Task: estimate the DFT (PBEsol) result for Hf3TaO (space group Pm-3m, #221) (+3% strain applied along the [110] axis).
Answer: volume 17.3 Å³/atom

Q: What does r2SCAN+D3(BJ) give for CsAgC2 (space group P42/mmc, #131)?
A: The volume is 29.3 Å³/atom.